First-principles data

crystal & symmetry & case & method & remark & result \\
\hline
reactant complex of the gas-phase abstraction Rh(EtCp)(cod) + CH3 → Rh(cyclo[CH2CH2CHCHCH2CHCHCH])(EtCp) + CH4 & - & doublet; cod: 1,5-cyclooctadiene & ωB97M-V//ωB97X-D3(BJ) & not checked against measurements & enthalpy at 298 K relative to the separated reactants -1.9 kJ/mol \\
TiSi2 & Fddd & randomly placed Ar atoms on Si sites, 6.2 per 100 lattice sites, or 9% of the Si sites & DFT-PBEsol & many defects may have changed form on relaxing & shortest distance from Ar to the nearest Ar 2.65 Å; shortest distance from Ar to the nearest Ti 2.31 Å; shortest distance from Ar to the nearest Si 2.68 Å; shortest distance from Ti to the nearest Ti 2.84 Å; shortest distance from Ti to the nearest Si 2.42 Å; shortest distance from Si to the nearest Si 2.32 Å \\
monoclinic HfO2 & P21/c & C on O's site next to Ti on Hf's site, charge -2, on the O site with 4 Hf at 2.14 to 2.25 Å, atom: C with 1 Ti at 1.91 Å and 3 Hf at 2.17 to 2.21 Å, part of the defect & r2SCAN ΔSCF & such values missed their lab check & core-level C 1s binding-energy shift (relative to interstitial C at charge +4) -11.89 eV; initial-state part of the C 1s shift (relative to interstitial C at charge +4) -10.33 eV; final-state (screening) part of the C 1s shift (relative to interstitial C at charge +4) -1.56 eV \\
near-interfacial nitrogen vacancy in the Al2SiO5/GaN(0001) system & - & d = 1.5 Å from interface 1 into GaN, (0001) Ga-face of GaN abutting Al2SiO5, NN: 4 Ga & DFT-r2SCAN & one site in one model; shallow levels aren't counted; the defect moves or rebonds away from this site; includes a wider rearrangement of the stack & stable charge with the Fermi level at the VBM of GaN 3 e; stable charge with the Fermi level at the CBM of GaN 1 e \\
reaction Sc(N(CH3)2)* → Sc* + N(CH3)2* on Sc/Si-terminated ScSi(010) (axes c < a < b) & - & - & optB88-vdW//rev-vdW-DF2 & this method puts whole depositions too far uphill & reaction energy (each species adsorbed separately) 0.84 eV \\
the aqueous cleavage of the Si-O bond of Si(OSiH3)F2-OSiH3 (a cluster model of SiO2) by HF2⁻ & - & 2 further explicit waters, etchant at 1 mol/L, an alternative to the lowest path found, associative path & PBE0-D3(BJ)/SMD//B3LYP-D4 & this method missed its lab check & Gibbs energy barrier at 25 °C (largest rise from the reactants or any minimum reached first) 40.3 kJ/mol \\
a-SiO2 with 4.1 F atoms/nm² & - & etch step (*O)SiF3 + FNO(g) → *ONO + SiF4(g) (FNO breaking the last Si-O back bond; once the site has reacted with 2 HF), initial d(Si-F) = 1.56, 1.57, 1.57 Å and d(Si-O) = 1.60 Å at the reacting Si, 1.60 Å bond broken, cell area 1.45 nm² & HSE06-D3(BJ)//r2SCAN+rVV10 & not checked against measurements; a better way to the gas may need less; one patch of a glass that a learned potential made; one site of one small amorphous model; the surface is metastable, as it has a lower form & desorption energy of the gaseous product 0.09 eV \\
amorphous Ga-Zn oxide (Ga:Zn = 1:2) & - & O atom (bonded to 2 Ga and 1 Zn; 3.81 Å from the defect) at interstitial H (charge -1; as a hydroxyl; nearest metals Zn at 2.5 Å, Ga at 2.5 Å, Zn at 2.6 Å, Ga at 2.7 Å and Zn at 2.8 Å) & DFT-r2SCAN & not checked against measurements; a learned potential made the glass; it may ionize in a larger cell; metals trap two of the electrons, and in HSE06 such forms are almost never as stable as charge +1; without the cell's charged background, about 0.2 eV higher per unit of positive charge; with the core hole its sign may differ & initial-state O 1s binding-energy shift (relative to its element's mean in the defect-free film) 0.12 eV; initial-state O 1s binding-energy shift (relative to the same atom without the defect) -0.18 eV \\
amorphous form of InGaZnO4 & - & O atom (bonded to 1 In, 1 Ga and 1 Zn; 1.73 Å from the defect) at an O vacancy holding two H (charge 0; as one H on metal and a hydroxyl; the missing O was bonded to 3 In; nearest metals In at 2.0 Å, In at 2.2 Å, In at 2.3 Å, Zn at 3.0 Å and In at 3.2 Å) & DFT-r2SCAN & not checked against measurements; a learned potential made the glass; includes a lasting rearrangement of the glass; with the core hole its sign may differ & initial-state O 1s binding-energy shift (relative to its element's mean in the defect-free film) 0.14 eV; initial-state O 1s binding-energy shift (relative to the same atom without the defect) 0.62 eV \\
amorphous GeSe & - & reaction Ge-Se + HCl → Ge-Cl + H-Se of one molecule with one Ge-Se bond, at one 2.4 Å bond picked as typical, with the attacked Ge bonded to 4 Se, and the leaving Se to 2 Ge at an angle of 98° to the bond & r2SCAN on r2SCAN+rVV10 geometries & the same calculation in r2SCAN+rVV10 missed its lab check on reaction energies; a learned potential made the glass & reaction energy (from the free gas and the empty glass, negative if favourable) 1.11 eV \\
amorphous In-Ga-Zn oxide (In:Ga:Zn = 1:4:1) & - & O atom (bonded to 1 In and 2 Ga at 1.83 to 2.24 Å), defect-free, quenched sample 5 & r2SCAN with semicore states & such values missed their lab check; a learned potential made the glass & quadrupole coupling C_Q of ¹⁷O 5.74 MHz \\
amorphous Ta2O5 with 4.7 OH/nm² & - & reaction O-H* + O-Zr(C5H5)(NMe2)2* → (O)2Zr(C5H5)(NMe2)* + HNMe2 (later ligand exchange; following O-H* + ZrCp(NMe2)3 → O-Zr(C5H5)(NMe2)2* + HNMe2; the grafted Zr is bonded to one O of the surface; one surface proton has also moved), slab model with a 1.27 nm² lateral cell & HSE06-D3(BJ)//r2SCAN+rVV10 & r2SCAN+rVV10 missed its lab check on barriers; a higher saddle may lie on the way; one patch of a glass that a learned potential made; the forward barrier counts from a state in which a bond has already changed; the saddle covers only a later part of the step; the saddle may be that of another motion; the starting surface has a lower form & activation barrier (from the start of the path) 0.19 eV; overall barrier (largest rise from any state to a later one, desorption included) 0.87 eV \\
amorphous In-Ga-O with In:Ga = 3:1 & - & In atom (bonded to 6 O; 2.55 Å from the defect) at interstitial H (charge -1; as a hydroxyl; nearest metals In at 2.5 Å, In at 2.5 Å, In at 2.8 Å, In at 3.0 Å and In at 3.3 Å) & HSE06 on r2SCAN geometries & such values missed their lab check, which had only other elements; a learned potential made the glass; it may ionize in a larger cell; metals trap two of the electrons, and in HSE06 such forms are almost never as stable as charge +1; includes a lasting rearrangement of the glass; the sign means little, as η is near 1 & quadrupole coupling C_Q of ¹¹⁵In -200 MHz \\
1T-hafnium disulphide & No. 164 & Pd_Hf defect & DD-RSH-CAM & - & distance from the Pd atom to its nearest neighbour, S (charge 0) 2.42 Å; displacement of the Pd atom from the lattice site (charge 0) 0.00 Å; distance from the Pd atom to its nearest neighbour, S (charge -1) 2.41 Å; displacement of the Pd atom from the lattice site (charge -1) 0.00 Å; distance from the Pd atom to its nearest neighbour, S (charge -2) 2.40 Å; displacement of the Pd atom from the lattice site (charge -2) 0.03 Å \\
amorphous In-Zn-O with In:Zn = 2:1 & - & O atom (bonded to 2 In and 2 Zn at 2.01 to 2.38 Å), non-defective cell, melt-quench realization 7 & r2SCAN with semicore states & such values missed their lab check; a learned potential made the glass & quadrupole coupling C_Q of ¹⁷O 3.16 MHz \\
Si2H6 adsorbed on bare β-Si3N4(0001) & - & coverage 0.67 per nm², intact & r2SCAN+rVV10 & the surface is metastable, as it has a lower form; at best metastable, as a reacted form is lower in r2SCAN+rVV10 & vacuum level shift on adsorption -0.47 eV \\
bare Al(111) & - & ordered monolayer of the carboxylic acid C7H5F9O2 (R-COOH → RCOO* + ½ H2, R = 1H,1H,2H,2H-perfluorohexyl), 3.63 molecules per nm², 1 per cell & optB88-vdW on rev-vdW-DF2 geometries & this kind of calculation missed its lab check; such changes were mostly too negative; noisy by about 0.05 eV; a thicker slab binds a little more weakly & change in work function on coating 0.34 eV \\
Co65Ti35 with an amorphous structure & - & liquid-quenched, initial magnetic moments all aligned & DFT-PBEsol & a learned potential made the glass & shortest distance from Ti to the nearest Ti 2.62 Å; shortest distance from Ti to the nearest Co 2.20 Å; shortest distance from Co to the nearest Co 2.16 Å \\
diffusion of the pair of substitutional Mg and a vacancy on Al sites along the Σ3 (112)[1-10] symmetric tilt grain boundary in CsCl-type IrAl & - & - & RPBE & not checked against measurements & migration barrier (along [1-10]) 2.28 eV; migration barrier (along [11-1]) 3.03 eV; migration barrier in the easiest direction minus the bulk's -0.28 eV; migration barrier in the easiest direction minus the bulk's, plus the segregation energy -0.02 eV \\
metathesis reaction Zr(CH3)Cl3 + Al(CH3)3 → Zr(CH3)2Cl2 + Al(CH3)2Cl in the gas phase & - & - & collision-limit rate theory on r2SCAN-D4//ωB97X-D3(BJ) & not checked against measurements; no saddle was found, and the real rate may be far lower & log10 of an upper bound on the rate constant in cm³ molecule⁻¹ s⁻¹ (100 °C, high-pressure limit) -12.3; log10 of an upper bound on the rate constant in cm³ molecule⁻¹ s⁻¹ (200 °C, high-pressure limit) -11.5; log10 of an upper bound on the rate constant in cm³ molecule⁻¹ s⁻¹ (300 °C, high-pressure limit) -10.9; log10 of an upper bound on the rate constant in cm³ molecule⁻¹ s⁻¹ (400 °C, high-pressure limit) -10.5 \\
gas-phase dissociation La(NH2)(OiPr)2⁺ → La(NH2)(OiPr) + OiPr⁺ (rearranged) & - & - & ωB97M-V//ωB97X-D3(BJ) & not checked against measurements & dissociation energy at 0 K 2.95 eV \\
an O vacancy with added H near the interface of SiO2 on the polar faces of GaN & - & 1.4 Å into the amorphous SiO2 from interface 2, the N face, (000-1), of GaN against SiO2 & DFT-r2SCAN & one site in one model; shallow levels aren't counted; the passivant doesn't stay bonded at the defect; a nearby site is lower; a lower state of another sort isn't counted; includes a wider rearrangement of the stack & stable charge with the Fermi level at the VBM of GaN 3 e; stable charge with the Fermi level at the CBM of GaN 1 e \\
elementary step CH3CH2I* → CH3CHI* + H* on C6H6-covered Mo(110) with 1.7 preadsorbed C6H6 per nm² & - & slab area 1.75 × 10⁻¹⁴ cm² per cell & r2SCAN+rVV10//rev-vdW-DF2 & the same calculation in rev-vdW-DF2 missed its lab check on clean surfaces' barriers; only an estimate, as no saddle converged; a reactant or product has no intact minimum; further bonds break past the saddle & activation barrier from the adsorbed reactant 0.12 eV \\
borosilicate glass (BSG) with 4 B atoms per 15 Si atoms (Si30B8O72 cell) & - & one triplet O2 molecule, at one cell's bottleneck, in a ring of 8 Si and 8 O atoms, centred 1.98 Å from the nearest atom of the undisturbed glass, closest contact O to B 2.60 Å, at the transition state & r2SCAN+rVV10 & the glass is a bond-switching model; the search can miss sites where the gas takes an electron or reacts & Bader charge of the molecule -0.03 e; share of the free molecule's spin that stays on it 0.98; bond length in the molecule 1.224 Å; largest displacement of an atom of the glass 0.61 Å; strain energy of the glass 0.34 eV \\
diamond(100)-(2×1), with one H on each dimer atom, after replacing 1.0 H per nm² by Br & - & removal of one surface atom as CBr(g), periodic surface cell, 1.01 nm² in area & RPBE//r2SCAN+rVV10 & not checked against measurements; an upper bound & removal energy (at the easiest site found, with any ligands taken from the surface) 8.17 eV \\
amorphous In-Zn-O with In:Zn = 1:1 & - & O atom (bonded to 2 In and 2 Zn; 3.74 Å from the defect) at interstitial H (charge -1; as a hydroxyl; nearest metals In at 2.5 Å, In at 2.7 Å, In at 2.8 Å, In at 2.8 Å and In at 3.1 Å) & LAK on r2SCAN geometries & such values missed their lab check; a learned potential made the glass; it may ionize in a larger cell; metals trap two of the electrons, and in HSE06 such forms are almost never as stable as charge +1 & quadrupole coupling C_Q of ¹⁷O 2.42 MHz \\
zinc-blende InP & F-43m & Ca on In's site next to a vacancy of In, in the lowest form on its migration path & DFT-r2SCAN & the pair may not be bound; a rival form or path lies close; this method missed its lab check & lowest principal value of the elastic dipole (positive if it expands the crystal) (charge -4, Fermi level at the valence band top) -4.5 eV; middle principal value of the elastic dipole (positive if it expands the crystal) (charge -4, Fermi level at the valence band top) -2.6 eV; highest principal value of the elastic dipole (positive if it expands the crystal) (charge -4, Fermi level at the valence band top) -1.9 eV \\
α-aluminium oxide & No. 167 & Si_Al–H_i center, spin-polarized, total moment 1 μB at charge state -1 and 0 μB at charge state -2, not the lowest-energy structure but a metastable one at charge state -1 & DD-r2SCAN + one-dimensional multiphonon theory with HSE06 coupling & it has rearranged away from the named sites; such values missed their lab check badly, and real capture can be far faster & direct multiphonon capture cross-section at 300 K (electron capture at charge -1) 1.1e-15 cm² \\
cobalt at the coherent Ir(111)//Ru(0001) interphase boundary & - & area per solute 0.77 nm², surface cell ratio 1:1, relative rotation 0°, residual Ru strain 0.5% / 0.5% & RPBE & the same calculation in r2SCAN missed its lab check; an idealized interface, with no sites tried inside the Ru; the conductor would break within itself first & Rice-Wang change in the work of separation per solute atom (negative if embrittling) (solute on the Ru fracture surface) 0.75 eV \\
diamond-cubic Ge & Fd-3m & Co on Ge's site, neutral, 1 unpaired electron & DFT-r2SCAN & - & displacement of Co from the lattice site 0.00 Å \\
amorphous In-Zn-O with In:Zn = 1:3 & - & Zn atom (bonded to 4 O; 3.25 Å from the defect) at an O vacancy holding one H (charge -1; as H on metal; the missing O was bonded to 1 In and 3 Zn; nearest metals In at 1.5 Å, Zn at 1.8 Å, Zn at 1.9 Å, Zn at 2.2 Å and In at 3.3 Å) & HSE06 on r2SCAN geometries & such values missed their lab check; a learned potential made the glass; it may ionize in a larger cell; metals trap two of the electrons, and in HSE06 such forms are almost never as stable as charge +1; the sign means little, as η is near 1 & quadrupole coupling C_Q of ⁶⁷Zn -23.3 MHz \\
the reaction MoOI2* → MoOI* + I* on Si-terminated Mo5Si3(110) & - & - & RPBE//rev-vdW-DF2 & the barrier may be too low, as DFT didn't follow the whole path & activation barrier from the adsorbed reactant 0.72 eV \\